Computed values

Within DFT-LDA, rhombohedral Al2GaInO6 (R3, No. 146) is found to have a CBM effective mass of 0.30 m0. A neutral V(Cs) center (site 2 of 2) in rhombohedral Br3Cs2I3Zr (R3m, No. 160) (36-atom cell, from the pure elements) was studied in MACE-MPA-0+D3(BJ) (machine-learned potential), where its formation energy E_f equals 3.78 eV. orthorhombic HfO8TiZr2 (C222, No. 21) was studied in vdW-DF2, where its HfZrO4–TiZrO4 mixing energy (I-4m2 endmembers as reference) equals 3.491 meV atom⁻¹. Within PBEsol+D3(BJ), a free-standing 2D crystal of monoclinic CdCl4Zn (C2/m, No. 12) (2 layers) is found to have an E_vac − E_CBM of 4.05 eV. An In(Zn) center in orthorhombic Al4PdZn (I222, No. 23) (under -1.2% of biaxial strain in the (100) plane, 1 in 4) was studied in DFT (PBE), where its energy of substitution equals 1.38 eV. tetragonal HfN4Zr2 (I-42d, No. 122) was studied in PET-OMat-S (machine-learned potential), where its E_f equals -1.50 eV atom⁻¹. Within PET-OMAD-S (machine-learned potential), monoclinic S8Si3Sn (C2, No. 5) is found to have a bulk modulus K of 19 GPa. the rhombohedral Ga2NP(11-20) surface (R3m, No. 160) (3.5 Å film) was studied in vdW-DF-cx, where its E_vac − E_VBM equals 5.57 eV. In experiments on bulk Ni2B (I4/mcm), the band gap is 0 eV (metallic, no gap). The (100) surface of Ni2B (I4/mcm) (7.4 Å film) was studied in DFT (PBEsol), where its calculated band gap equals 0.00 eV. orthorhombic GeS2Sn (Pmc21, No. 26) was studied in rev-vdW-DF2, where its hole eff. mass (directional harmonic avg.) equals 0.781 m0. the orthorhombic GeO4Sn(010) surface (Cmmm, No. 65) (10.0 Å film) was studied in DFT (PBEsol), where its E_vac − E_VBM equals 7.40 eV. Within DFT-LDA, a Ta(Hf) center in orthorhombic Hf2O8TiW (Cmmm, No. 65) (1 in 4) (remark: doubtful: the cells may differ in a second way, such as a distortion that only some of them made, so their differences needn't come from the stated change) is found to have a N(E) within ~0.4 eV of EF of 0.522 states/eV per atom. A neutral V(Zr) center (next to 6 N) in tetragonal CNZr2 (P4/mmm, No. 123) (48-atom cell, from the pure elements) was studied in PET-MAD-S 1.6 (machine-learned potential), where its formation energy E_f equals 3.20 eV. A Sb(Sn) center (site 2 of 2) in hexagonal CSn (P63mc, No. 186) (1 in 16) was studied in DFT-LDA (remark: doubtful: it includes the strain energy of another functional's geometry), where its energy of substitution equals 1.97 eV. The (11-20) surface of InAuPdSn (P3m1) (8.4 Å film) was studied in DFT (PBEsol), where its surface formation energy equals 0.99 J/m2. Within MACE-MPA-0+D3(BJ) (machine-learned potential), the rhombohedral Li2O6SbTa(11-20) surface (R-3, No. 148) (7.8 Å film) is found to have a surface formation energy of 1.55 J/m2. monoclinic Hg3S2Se2Zn (Pm, No. 6) was studied in PET-MAD-S 1.6 (machine-learned potential), where its average volume per atom equals 26.1 A^3/atom. Within HSE06@PBE, the monoclinic GeO4Si(001) surface (P21/c, No. 14) (9.4 Å film) is found to have a calculated minimum direct band gap of 4.495 eV. the monoclinic CoIr(001) surface (C2/m, No. 12) (4.3 Å film) was studied in DFT (PBEsol), where its N(E) within ~0.2 eV of EF equals 1.431 states/eV per atom and its maximum local spin moment equals 1.657 μ_B. A free-standing 2D crystal of MoS6W2 was studied in DFT (PBEsol), where its lattice parameter a equals 3.144 Å, its length of lattice vector b equals 16.34 Å and its geometric thickness (center to center of the outermost atoms) equals 3.131 Å. the orthorhombic MoW(010) surface (Cmme, No. 67) (4.4 Å film) was studied in DFT (r2SCAN), where its work function equals 4.54 eV. As measured, O2Zr (phase not stated) has an electron affinity of 2.07 eV. the monoclinic O2Zr(100) surface (P21/c, No. 14) (15.2 Å film) was studied in DFT (r2SCAN), where its E_vac − E_CBM equals 3.57 eV. A neutral Co(V) center in half-Heusler CoSbV (24-atom cell) was studied in DFT (PBEsol) (remark: doubtful), where its mean outward NN displacement Δr around the defect equals 0.121 Å and its max. displacement of host atoms equals 0.121 Å. Within DFT (PBE), cubic Ta3Ti (Fm-3m, No. 225) is found to have a lattice parameter a of 6.601 Å. Within revPBE, a neutral V(Pb) center in rhombohedral Ge2PbSi (R3m, No. 160) (28-atom cell, from the pure elements) (remark: doubtful: it includes the strain energy of another functional's geometry) is found to have a formation energy E_f of -1.05 eV. orthorhombic Al2As3In (Imm2, No. 44) was studied in DFT (PBEsol), where its calculated widest gap in the density of states around EF equals 0.802 eV and its calculated HOMO-LUMO energy gap ΔEHL equals 0.802 eV. A free-standing 2D crystal of monoclinic CdCl4Mg (C2/m, No. 12) (1 layer) was studied in PBE+D3(BJ), where its E_vac − E_CBM equals 3.70 eV. Hf substituting for Ti in Ti (Fm-3m) (1 in 27) was studied in DFT (PBE), where its energy of substitution equals 0.21 eV. A free-standing 2D crystal of trigonal SSeW (P-3m1, No. 164) (1 layer) was studied in rev-vdW-DF2 (remark: doubtful), where its E_vac − E_VBM equals 5.98 eV. Within DFT (PBE), a neutral V(N) center (site 4 of 6) in trigonal AlGaN2 (P3m1, No. 156) (48-atom cell) (remark: doubtful) is found to have a total spin magnetic moment of the cell of 0.188 μ_B and a maximum local spin moment of 0.026 μ_B. A (110)-oriented film of AlAs (about 14 Å thick, with P for the outermost As) was studied in DFT (r2SCAN), where its calculated minimum direct band gap equals 1.672 eV. Within PW91, the orthorhombic PtSiTi(001) surface (Pnma, No. 62) (3.7 Å film) (remark: doubtful: it includes the strain energy of another functional's geometry) is found to have a surface formation energy of 2.16 J/m2.